{"formula": "Cu2GaAlO4", "sg": "P-3m1", "xc": "AM05", "mean atomic volume [Å3/atom]": 10.4}
{"formula": "tetragonal Co3Ni4Cu", "sg": "P4mm", "case": "+2% [100] uniaxial strain", "xc": "EAM (force field)", "mean atomic volume [Å3/atom]": 11.2}